First-principles data

At the r²SCAN+rVV10 level, Sn6Nb5Se16 (space group C2) shows a volume of 24.2 Å³ per atom.

At the r²SCAN+rVV10 level, KNa2BiO4 (space group P2/c) shows a volume of 14.8 Å³ per atom.

At the HSE06+D3 level, B3AsP2 (space group Imm2) shows a volume of 11.9 Å³ per atom.

According to r²SCAN+rVV10, Li4CuGa2AsS8 (space group P-42m) has a volume of 19.2 Å³ per atom.